r²SCAN predicts that Ti₂Cr₂AlC₃ MAX phase has an occupied C 2p band centre relative to E_F of -3.74 eV.